Computed values

trigonal HfCrCN (P3m1) / PW91 (remark: not the ground state) / near-Fermi-level density of states (DOS, window half-width ≈ 0.4 eV) 0.658 states/eV per atom / spin polarisation of the electronic states near the Fermi level 47.84 % / max. atomic spin moment m_s 1.660 μB
monoclinic InGaAl₂AsP₂Sb (Pm), 2:2 superlattice / PBEsol / formation energy from the elements -0.26 eV atom⁻¹
trigonal ZrSnS₂SeTe (P3m1), 1:1 superlattice / rSCAN / near-Fermi-level density of states (DOS, window half-width ≈ 0.4 eV) 0.123 states/eV per atom
monoclinic LiCuClBr (Pm), 2:2 superlattice / PET-OMat-S (machine-learned potential) / V/N 22.1 Å3/atom